Simulation summary

Within transition-state theory on optB88-vdW//r2SCAN+rVV10, the reaction O-H* + Hf(MeCp)2Me2 → O-Hf(MeCp)2Me* + CH4 (Hf(MeCp)2Me2 = dimethylbis(methylcyclopentadienyl)hafnium) at a full inhibitor layer of bis(dimethylamino)dimethylsilane (bound by SiMe2(NMe2)2 + H* → SiC4H12N* + C2H7N; 1.7 per nm²), less one molecule per cell, on non-crystalline HfO2 with 6.7 surface OH groups per square nanometer (1.19 nm² cell, gas at 10 Pa) (remark: not checked against measurements; one patch of a glass that a learned potential made; with estimated vibrations) is found to have a log10(net TOF / s⁻¹) at 150 °C, without competing reactions of -0.1, a log10(net TOF / s⁻¹) at 250 °C, without competing reactions of 1.6 and a log10(net TOF / s⁻¹) at 350 °C, without competing reactions of 1.0.
The reaction [C5H7N2]* + Mo(CO)6 → [C5H7N2]Mo(CO)5* + CO at a full inhibitor layer of 1,3-dimethylimidazol-2-ylidene (bound by IMe → C5H7N2* + ½ H2; 3.4 per nm²) on bare W(110) slab (1.48 nm² cell, gas at 10 Pa) was studied in transition-state theory on r2SCAN+rVV10 (remark: not checked against measurements; from a constrained structure, not a true saddle; the final products' energy is unknown; with estimated vibrations), where its log10(net TOF / s⁻¹) at 150 °C, without competing reactions equals -38.4, its log10(net TOF / s⁻¹) at 250 °C, without competing reactions equals -31.6 and its log10(net TOF / s⁻¹) at 350 °C, without competing reactions equals -26.9.
Within transition-state theory on optB88-vdW//r2SCAN+rVV10, the reaction RuCp2 → C10H9Ru* + H* (by C-H scission, with the H going to the surface's N; RuCp2 = bis(cyclopentadienyl)ruthenium) at a full inhibitor layer of acetylacetone (enol) (bound by Hacac → C5H7O2* + ½ H2; 3.4 per nm²) on clean TiN(100) (1.78 nm² cell, gas at 10 Pa) (remark: not checked against measurements; from a constrained structure, not a true saddle; the final products' energy is unknown; with estimated vibrations) is found to have a log10(net TOF / s⁻¹) at 150 °C, without competing reactions of -58.7, a log10(net TOF / s⁻¹) at 250 °C, without competing reactions of -47.5 and a log10(net TOF / s⁻¹) at 350 °C, without competing reactions of -39.8.
The reaction MoOCl4 → MoOCl3* + Cl* at a full inhibitor layer of aniline (bound by aniline → C6H6N* + ½ H2; 2.6 per nm²), less one molecule per cell, on bare Mo(110) slab (1.54 nm² cell, gas at 10 Pa) was studied in transition-state theory on rev-vdW-DF2//r2SCAN+rVV10 (remark: not checked against measurements; its electronic state is in doubt; the product can fall back, so it assumes a further step that takes 1 s; with estimated vibrations), where its log10(net TOF / s⁻¹) at 250 °C, without competing reactions equals 2.5, its log10(net TOF / s⁻¹) at 400 °C, without competing reactions equals 2.0 and its log10(net TOF / s⁻¹) at 550 °C, without competing reactions equals 1.6.
The reaction C6H6N* + H2 → aniline + H* at a full inhibitor layer of aniline (bound by aniline → C6H6N* + ½ H2; 5.4 per nm²) on bare Cu(111) slab (1.48 nm² cell, gas at 10 Pa) was studied in transition-state theory on r2SCAN+rVV10 (remark: this method missed its lab check on layers' densities and losses; a higher saddle may lie on the way; the loss may only thin the layer), where its log10(net TOF / s⁻¹) at 150 °C, without competing reactions equals -4.6, its log10(net TOF / s⁻¹) at 250 °C, without competing reactions equals -3.2, its log10(net TOF / s⁻¹) at 350 °C, without competing reactions equals -2.3 and its log10(net TOF / s⁻¹) at 450 °C, without competing reactions equals -1.6.
The reaction O-H* + Ru(EtCp)2 → O-Ru(EtCp)* + EtCpH (Ru(EtCp)2 = bis(ethylcyclopentadienyl)ruthenium) at a full inhibitor layer of butylphosphonic acid (bound by BuPO3H2 + OH* → PC4H10O3* + H2O; 4.5 per nm²) on hydroxylated m-ZrO2(-111), bridging OH coverage 4.5 nm⁻² (1.33 nm² cell, gas at 10 Pa) was studied in transition-state theory on ωB97M-V//r2SCAN+rVV10 (remark: not checked against measurements; from a constrained structure, not a true saddle; the final products' energy is unknown; the reference layer relaxed to a lower form; with estimated vibrations), where its log10(net TOF / s⁻¹) at 150 °C, without competing reactions equals -113.5, its log10(net TOF / s⁻¹) at 250 °C, without competing reactions equals -92.1 and its log10(net TOF / s⁻¹) at 350 °C, without competing reactions equals -77.6.
The reaction Mo(cht)(CO)3 → Mo(cht)(CO)2* + CO (Mo(cht)(CO)3 = tricarbonyl(cycloheptatriene)molybdenum) on 2×1-reconstructed Si(100) with both atoms of each dimer terminated by one H apiece (1.18 nm² cell, gas at 10 Pa) was studied in transition-state theory on HSE06-D3(BJ)//r2SCAN+rVV10 (remark: r2SCAN+rVV10 missed its lab check on sticking probabilities; with estimated vibrations), where its log10(net TOF / s⁻¹) at 150 °C, without competing reactions equals -12.3, its log10(net TOF / s⁻¹) at 250 °C, without competing reactions equals -10.1, its log10(net TOF / s⁻¹) at 350 °C, without competing reactions equals -8.6 and its log10(net TOF / s⁻¹) at 450 °C, without competing reactions equals -7.5.
The reaction O-H* + Mo(C6H6)2 → O-Mo(C6H6)(C6H6·H)* on non-crystalline SiO2 with 4.1 surface OH groups per square nanometer (1.45 nm² cell, gas at 10 Pa) was studied in transition-state theory on ωB97M-V//r2SCAN+rVV10 (remark: r2SCAN+rVV10 missed its lab check on sticking probabilities; a lower path may exist; a structure isn't fully relaxed; one patch of a glass that a learned potential made; the product can fall back, so it assumes a further step that takes 1 s; the slab has a lower form), where its log10(net TOF / s⁻¹) at 150 °C, without competing reactions equals -4.0, its log10(net TOF / s⁻¹) at 250 °C, without competing reactions equals -5.9, its log10(net TOF / s⁻¹) at 350 °C, without competing reactions equals -7.2 and its log10(net TOF / s⁻¹) at 450 °C, without competing reactions equals -8.1.
The reaction Mo(CO)5* + H2 → Mo(CO)4(H2)* + CO on β-Si3N4(0001) with 6.0 OH and 6.0 NH per nm², carrying the product of Mo(CO)6 → Mo(CO)5* + CO (1.50 nm² cell, gas at 10 Pa) was studied in transition-state theory on HSE06-D3(BJ)//r2SCAN+rVV10 (remark: not checked against measurements; the ligand could probably leave far faster unaided; the slab has a lower form), where its log10(net TOF / s⁻¹) at 150 °C, without competing reactions equals -7.1, its log10(net TOF / s⁻¹) at 250 °C, without competing reactions equals -4.5, its log10(net TOF / s⁻¹) at 350 °C, without competing reactions equals -2.7 and its log10(net TOF / s⁻¹) at 450 °C, without competing reactions equals -1.4.
The reaction Mo(MeCp)(CO)2(NO) → Mo(MeCp)(CO)(NO)* + CO (Mo(MeCp)(CO)2(NO) = dicarbonyl(methylcyclopentadienyl)(nitrosyl)molybdenum) at a full inhibitor layer of bis(dimethylamino)dimethylsilane (bound by SiMe2(NMe2)2 + H* → SiC4H12N* + C2H7N; 1.8 per nm²), less one molecule per cell, on amorphous Al2O3 with 7.2 OH per nm² (1.11 nm² cell, gas at 10 Pa) was studied in transition-state theory on optB88-vdW//r2SCAN+rVV10 (remark: not checked against measurements; an unconfirmed saddle; one patch of a glass that a learned potential made; the slab has a lower form; with estimated vibrations), where its log10(net TOF / s⁻¹) at 150 °C, without competing reactions equals -4.2, its log10(net TOF / s⁻¹) at 250 °C, without competing reactions equals -3.8 and its log10(net TOF / s⁻¹) at 350 °C, without competing reactions equals -3.5.
The reaction [C2F3O2]* + Hf(NMe2)4 → NMe2* + [C2F3O2]Hf(NMe2)3* (Hf(NMe2)4 = tetrakis(dimethylamido)hafnium) at a full inhibitor layer of CF3COOH (bound by CF3COOH → C2O2F3* + ½ H2; 6.3 per nm²), less one molecule per cell, on bare Ru(0001) slab (1.57 nm² cell, gas at 10 Pa) was studied in transition-state theory on optB88-vdW//r2SCAN+rVV10 (remark: not checked against measurements; from a constrained structure, not a true saddle; the adsorbed precursor is ionized, so this holds only at about one per cell; with estimated vibrations), where its log10(net TOF / s⁻¹) at 150 °C, without competing reactions equals -14.2, its log10(net TOF / s⁻¹) at 250 °C, without competing reactions equals -12.8 and its log10(net TOF / s⁻¹) at 350 °C, without competing reactions equals -11.8.
Within transition-state theory on optB88-vdW//r2SCAN+rVV10, the reaction Mo(MeCp)(CO)2(NO) → Mo(MeCp)(CO)(NO)* + CO (Mo(MeCp)(CO)2(NO) = dicarbonyl(methylcyclopentadienyl)(nitrosyl)molybdenum) on Cu2O(100) with 5.6 bridging OH per nm² (a model of copper's native oxide) (1.43 nm² cell, gas at 10 Pa) (remark: r2SCAN+rVV10 missed its lab check on sticking probabilities; with estimated vibrations) is found to have a log10(net TOF / s⁻¹) at 150 °C, without competing reactions of -9.1, a log10(net TOF / s⁻¹) at 250 °C, without competing reactions of -7.8, a log10(net TOF / s⁻¹) at 350 °C, without competing reactions of -6.8 and a log10(net TOF / s⁻¹) at 450 °C, without competing reactions of -6.1.
Within transition-state theory on r2SCAN+rVV10, the reaction CoCp2 → Co(C5H5)* + C5H5* (CoCp2 = bis(cyclopentadienyl)cobalt) at a full inhibitor layer of (dimethylamino)trimethylsilane (bound by SiMe3(NMe2) → SiC5H14N* + ½ H2; 2.0 per nm²), less one molecule per cell, on bare Co(0001) slab (1.47 nm² cell, gas at 10 Pa) (remark: not checked against measurements; from a constrained structure, not a true saddle; the inhibitors move aside, over an unknown barrier; with estimated vibrations) is found to have a log10(net TOF / s⁻¹) at 150 °C, without competing reactions of -2.6, a log10(net TOF / s⁻¹) at 250 °C, without competing reactions of -2.1 and a log10(net TOF / s⁻¹) at 350 °C, without competing reactions of -2.0.
The reaction [C2H5O]* + MoO2Cl2 → Cl* + [C2H5O]MoO2Cl at a full inhibitor layer of ethanol (bound by EtOH + OH* → C2H5O* + H2O; 3.4 per nm²), less one molecule per cell, on a-WO3 with 4.1 OH/nm² (W native oxide model) (1.46 nm² cell, gas at 10 Pa) was studied in transition-state theory on ωB97M-V//r2SCAN+rVV10 (remark: not checked against measurements; from a constrained structure, not a true saddle; one patch of a glass that a learned potential made; the true top may be higher; with estimated vibrations), where its log10(net TOF / s⁻¹) at 250 °C, without competing reactions equals -3.2, its log10(net TOF / s⁻¹) at 400 °C, without competing reactions equals -2.7 and its log10(net TOF / s⁻¹) at 550 °C, without competing reactions equals -2.3.
Within transition-state theory on rev-vdW-DF2//r2SCAN+rVV10, the reaction [C4H12NSi]* + Ru(tmm)(CO)3 → [C4H12NSi]Ru(tmm)(CO)2* + CO (Ru(tmm)(CO)3 = tricarbonyl(trimethylenemethane)ruthenium) at a full inhibitor layer of bis(dimethylamino)dimethylsilane (bound by SiMe2(NMe2)2 + H* → SiC4H12N* + C2H7N; 2.0 per nm²) on non-crystalline TiO2 with 4.1 surface OH groups per square nanometer (1.46 nm² cell, gas at 10 Pa) (remark: not checked against measurements; an unconfirmed saddle; one patch of a glass that a learned potential made; with estimated vibrations) is found to have a log10(net TOF / s⁻¹) at 150 °C, without competing reactions of -17.6, a log10(net TOF / s⁻¹) at 250 °C, without competing reactions of -14.5 and a log10(net TOF / s⁻¹) at 350 °C, without competing reactions of -12.3.
Within transition-state theory on HSE06-D3(BJ)//r2SCAN+rVV10, the reaction [C4H9O3P]H* + MoO2Cl2 → [C4H9O3P]MoO2Cl* + HCl at a full inhibitor layer of butylphosphonic acid (bound by BuPO3H2 + OH* → PC4H10O3* + H2O; 3.4 per nm²), less one molecule per cell, on amorphous MoO3 with an OH density of 4.1 nm⁻², as a model of native Mo oxide (1.46 nm² cell, gas at 10 Pa) (remark: not checked against measurements; a structure isn't fully relaxed; from a constrained structure, not a true saddle; one patch of a glass that a learned potential made; the reference layer relaxed to a lower form; with estimated vibrations) is found to have a log10(net TOF / s⁻¹) at 250 °C, without competing reactions of -0.2, a log10(net TOF / s⁻¹) at 400 °C, without competing reactions of -0.4 and a log10(net TOF / s⁻¹) at 550 °C, without competing reactions of -0.5.